At the hybrid DFT (HSE06) level, tetragonal P42/nmc Hf₀.₅Zr₀.₅O₂ with Lu and Ta substituting 6.25% and 6.25% of the cations, respectively (stress-free, one quasi-random Hf14Zr14Lu2Ta2O64 cell) (remark: not checked against measurements; the tetragonal cell is distorted, and is tetragonal only on average) shows a shortest pseudocubic lattice parameter of 5.082 angstrom, an intermediate pseudocubic lattice constant of 5.083 angstrom and a longest pseudocubic lattice parameter of 5.233 angstrom.
At the DFT (LDA) level, monoclinic (P21/c) HfO2 with uncompensated vacancies on 3.12% of the O sites (clamped to the polar phase's (001) plane at +2% biaxial strain, in its own lowest orientation, Hf32O62 cell) (remark: not checked against measurements) shows a shortest pseudocubic lattice parameter of 5.065 angstrom, an intermediate pseudocubic lattice constant of 5.073 angstrom and a longest pseudocubic lattice parameter of 5.286 angstrom.
According to DFT (PBEsol), Hf₀.₅Zr₀.₅O₂:Ge (Pca2₁, Ge on 6.25% of cation sites) (clamped to the polar phase's (001) plane at +2% biaxial strain, in its own lowest orientation, one quasi-random Hf15Zr15Ge2O64 cell) (remark: not checked against measurements) has a shortest pseudocubic lattice parameter of 4.961 angstrom, an intermediate pseudocubic lattice constant of 5.115 angstrom and a longest pseudocubic lattice parameter of 5.372 angstrom.
At the DFT (r2SCAN) level, tetragonal (P42/nmc) ZrO2 with Sm on 6.25% of the cation sites and compensating vacancies on 1.56% of the O sites (stress-free, one quasi-random Zr30Sm2O63 cell) (remark: not checked against measurements) shows a shortest pseudocubic lattice parameter of 5.117 angstrom, an intermediate pseudocubic lattice constant of 5.126 angstrom and a longest pseudocubic lattice parameter of 5.216 angstrom.
At the DFT (LDA) level, Y,Sc-codoped m-HfO₂ (P21/c), 3.12% Y and 3.12% Sc per cation site, compensating V_O on 1.56% of O sites (stress-free, one quasi-random Hf30YScO63 cell) (remark: not checked against measurements) shows a shortest pseudocubic lattice parameter of 5.064 angstrom, an intermediate pseudocubic lattice constant of 5.146 angstrom and a longest pseudocubic lattice parameter of 5.218 angstrom.
According to DFT (r2SCAN), antipolar orthorhombic HfO₂ (Pbca) with 3.12 cat.% La, 3.12 cat.% Al and charge-compensating oxygen vacancies (1.56% of O sites) (stress-free, one quasi-random Hf30LaAlO63 cell) (remark: not checked against measurements) has a shortest pseudocubic lattice parameter of 5.007 angstrom, an intermediate pseudocubic lattice constant of 5.071 angstrom and a longest pseudocubic lattice parameter of 5.226 angstrom.
According to DFT (PBEsol), charge-compensated Pb-doped tetragonal ZrO₂ (P42/nmc) with Pb on 6.25% of cation sites and vacancies on 3.12% of O sites (stress-free, one quasi-random Zr30Pb2O62 cell) (remark: not checked against measurements) has a shortest pseudocubic lattice parameter of 5.104 angstrom, an intermediate pseudocubic lattice constant of 5.145 angstrom and a longest pseudocubic lattice parameter of 5.145 angstrom.
At the hybrid DFT (HSE06) level, Hf₀.₅Zr₀.₅O₂ with the monoclinic P21/c structure, Mg acceptors on 3.12% of the cation sublattice, O-site vacancies (1.56%) providing charge compensation (stress-free, one quasi-random Zr16Hf15MgO63 cell) (remark: not checked against measurements) shows a shortest pseudocubic lattice parameter of 5.142 angstrom, an intermediate pseudocubic lattice constant of 5.180 angstrom and a longest pseudocubic lattice parameter of 5.308 angstrom.
At the DFT (PBEsol) level, tetragonal (P42/nmc) ZrO2 with Ba on 6.25% of the cation sites and compensating vacancies on 3.12% of the O sites (clamped to the polar phase's (111) plane at 0% biaxial strain, in its own lowest orientation, one quasi-random Zr30Ba2O62 cell) (remark: not checked against measurements; the tetragonal cell is distorted, and is tetragonal only on average) shows a shortest pseudocubic lattice parameter of 5.108 angstrom, an intermediate pseudocubic lattice constant of 5.137 angstrom and a longest pseudocubic lattice parameter of 5.184 angstrom.
According to DFT (PBEsol), Hf₀.₅Zr₀.₅O₂ with the monoclinic P21/c structure, Sr acceptors on 3.12% of the cation sublattice, O-site vacancies (1.56%) providing charge compensation (clamped to the polar phase's (111) plane at +1% biaxial strain, in its own lowest orientation, one quasi-random Zr16Hf15SrO63 cell) (remark: not checked against measurements) has a shortest pseudocubic lattice parameter of 4.934 angstrom, an intermediate pseudocubic lattice constant of 5.098 angstrom and a longest pseudocubic lattice parameter of 5.304 angstrom.
According to DFT (r2SCAN), vacancy-compensated Sc-doped Hf₀.₅Zr₀.₅O₂ in the antipolar Pbca structure, 6.25% Sc on cation sites, 1.56% V_O on O sites (clamped to the polar phase's (111) plane at 0% biaxial strain, in its own lowest orientation, one quasi-random Hf15Zr15Sc2O63 cell) (remark: not checked against measurements) has a shortest pseudocubic lattice parameter of 5.030 angstrom, an intermediate pseudocubic lattice constant of 5.100 angstrom and a longest pseudocubic lattice parameter of 5.242 angstrom.
According to hybrid DFT (HSE06), cation-anion co-doped m-Hf₀.₅Zr₀.₅O₂ (P21/c), La on 3.12% of cation sites, F on 1.56% of anion sites (stress-free, one quasi-random Zr16Hf15LaO63F cell) (remark: not checked against measurements) has a shortest pseudocubic lattice parameter of 5.164 angstrom, an intermediate pseudocubic lattice constant of 5.201 angstrom and a longest pseudocubic lattice parameter of 5.333 angstrom.
At the DFT (r2SCAN) level, Pca2₁ HfO₂ with 3.12% Ba on cation sites, compensated by vacancies on 1.56% of O sites (clamped to the polar phase's (111) plane at 0% biaxial strain, in its own lowest orientation, one quasi-random Hf31BaO63 cell) (remark: not checked against measurements) shows a shortest pseudocubic lattice parameter of 5.034 angstrom, an intermediate pseudocubic lattice constant of 5.084 angstrom and a longest pseudocubic lattice parameter of 5.268 angstrom.
At the DFT (LDA) level, charge-compensated Ga-doped tetragonal Hf₀.₅Zr₀.₅O₂ (P42/nmc) with Ga on 6.25% of cation sites and vacancies on 1.56% of O sites (clamped to the polar phase's (001) plane at -3% biaxial strain, in its own lowest orientation, one quasi-random Hf15Zr15Ga2O63 cell) (remark: not checked against measurements) shows a shortest pseudocubic lattice parameter of 4.836 angstrom, an intermediate pseudocubic lattice constant of 5.030 angstrom and a longest pseudocubic lattice parameter of 5.152 angstrom.
According to DFT (PBEsol), vacancy-compensated La-doped Hf₀.₅Zr₀.₅O₂ in the antipolar Pbca structure, 6.25% La on cation sites, 1.56% V_O on O sites (clamped to the polar phase's (001) plane at -1% biaxial strain, in its own lowest orientation, one quasi-random Hf15Zr15La2O63 cell) (remark: not checked against measurements) has a shortest pseudocubic lattice parameter of 5.010 angstrom, an intermediate pseudocubic lattice constant of 5.127 angstrom and a longest pseudocubic lattice parameter of 5.219 angstrom.
According to r2SCAN+rVV10, charge-compensated Sc-doped tetragonal HfO₂ (P42/nmc) with Sc on 12.5% of cation sites and vacancies on 3.12% of O sites (clamped to the polar phase's (111) plane at +2% biaxial strain, in its own lowest orientation, one quasi-random Hf28Sc4O62 cell) (remark: not checked against measurements; the tetragonal cell is distorted, and is tetragonal only on average) has a shortest pseudocubic lattice parameter of 5.061 angstrom, an intermediate pseudocubic lattice constant of 5.097 angstrom and a longest pseudocubic lattice parameter of 5.173 angstrom.